DFT-r2SCAN gives CdSnGeAsP in P1 an arsenic 4p occupation number per atom of 3.7, a barycentre of the filled part of the As 4p band referenced to the Fermi energy of -3.42 eV, a phosphorus 3p occupation number per atom of 3.8 and a barycentre of the filled part of the P 3p band referenced to the Fermi energy of -3.75 eV.
r2SCAN with spin–orbit coupling gives H₉Li₂Re in Cm a valence-band spin splitting of 33 meV, a linear-in-k valence-band spin-splitting parameter of 0.29 eV Å, a conduction-band spin splitting of 26 meV and a SOC-induced spin-splitting parameter α (conduction band) of 0.17 eV Å.
r2SCAN+rVV10 shifted to the HSE06 gap gives Ag₂Sn₃Te₄ in C2/m a computed offset of the absorption onset above the band gap of 0.49 eV, a direct absorption edge (α = 10 μm⁻¹) of 1.21 eV, an absorption coefficient at 589 nm from direct transitions of 78 per μm and an ideal solar cell efficiency for a 0.5 μm thick absorber with direct absorption only of 7.4 %.
DFT-r2SCAN predicts that In₃Rh₃Zn in R3̄m has an unscreened free-carrier plasma energy ħω_p of 3.95 eV, a lowest plasmon excitation energy of 12.30 eV, a plasmonic quality factor −ε1/ε2 at 633 nm of 0.45, an absorptance averaged over the solar spectrum in the opaque limit of 39 %, a luminous transmittance of a 10 nm thick film of 30 % and a bandwidth of hyperbolic dispersion of 0.00 eV.
r2SCAN+rVV10 predicts that HoSbBr6 in C2 has an electron effective mass at 3° from [101] of 0.74 m_0, a b-axis electron effective mass of 3.6 m_0 and an effective mass of electrons in the [101̄] direction of 4.6 m_0.
DFT-r2SCAN predicts that Cu₉La₃Zn₂ in Immm has an unscreened free-carrier plasma energy ħω_p of 3.78 eV, a lowest of the three principal unscreened plasma energies of 3.27 eV, a lowest plasmon excitation energy of 12.46 eV, a plasmonic quality factor −ε1/ε2 at 633 nm of 0.54, an absorptance averaged over the solar spectrum in the opaque limit of 34 % and a luminous transmittance of a 10 nm thick film of 29 %.
r2SCAN+rVV10 gives Rb₂NaCmBr₆ in Fm3̄m a heat of formation of -1.98 eV atom⁻¹.
r2SCAN+U shifted to the HSE06 gap predicts that Na2Fe3Cl8 in R-3 has an ordinary refractive index at 589 nm of 1.79 and a nc(589 nm) of 1.76.
r2SCAN with spin–orbit coupling gives calcium sulfite in P2₁/c a valence-band spin splitting of 0.00 meV, a linear-in-k valence-band spin-splitting parameter of 0.00 eV Å, a conduction-band spin splitting of 0.00 meV and a SOC-induced spin-splitting parameter α (conduction band) of 0.00 eV Å.
DFT-r2SCAN predicts that Cu₄Si₃Y in P4/mmm has a shear modulus of 64.6 GPa, a tensile modulus of 166 GPa, a Poisson coefficient of 0.28, a density of 5.96 g/cc, a bulk modulus of elasticity of 126 GPa and an elastic anisotropy index Aᵁ of 0.15.
r2SCAN+rVV10 predicts that HgS in Pmn21 has a minimum mercury–sulfur bond distance d_min of 2.43 Å.
DFT-r2SCAN predicts that AsCaH₂Ni in P6₃/mmc has a minimum nickel–hydrogen bond distance d_min of 1.55 Å, a minimum nickel–arsenic bond distance d_min of 2.36 Å and a minimum calcium–hydrogen bond distance d_min of 2.41 Å.
DFT-r2SCAN gives AgAl₇Ba₂ in P4̄m2 an average QTAIM atomic volume of Ba of 26.7 Å^3, an average QTAIM atomic volume of Ag of 27.4 Å^3 and an average QTAIM atomic volume of Al of 22.2 Å^3.
r2SCAN+rVV10 predicts that AgI₆K₅ in C2/m has a potassium 3p occupation number per atom of 6.0, an occupied K 3p band center relative to the valence band maximum of -12.79 eV, a silver 4d occupation number per atom of 10, an occupied Ag 4d band center relative to the valence band maximum of -2.07 eV, an iodine 5p occupation number per atom of 5.7 and an occupied I 5p band center relative to the valence band maximum of -1.16 eV.
DFT-r2SCAN predicts that Gd2Ge2O7 in P1 has a germanium 4p occupation number per atom of 1.0, an occupied Ge 4p band center relative to the valence band maximum of -3.80 eV, an oxygen 2p occupation number per atom of 5.0 and an occupied O 2p band center relative to the valence band maximum of -2.12 eV.
r2SCAN with spin–orbit coupling gives Ba₆F₃NP₂ in C2/m a valence-band spin splitting of 0.00 meV, a linear-in-k valence-band spin-splitting parameter of 0.00 eV Å, a conduction-band spin splitting of 0.00 meV and a SOC-induced spin-splitting parameter α (conduction band) of 0.00 eV Å.